{"formula": "clean W(110) surface", "case": "HfCl4 adsorbed on a full inhibitor layer of 2,2,6,6-tetramethyl-3,5-heptanedione (enol) (bound by Hthd → C11H19O2* + ½ H2; 1.3 per nm²), less one molecule per cell,, slab cell with a surface area of 1.48 nm²", "xc": "r2SCAN+rVV10", "nearest-neighbour distance from the molecule's Cl to surface W [Å]": 2.52, "nearest-neighbour distance from the molecule's Hf to surface W [Å]": 2.75, "Hf height of the precursor above the pristine layer's top heavy atom [Å]": -2.0, "sum of the Bader net atomic charges over the adsorbed molecule [e]": -0.75}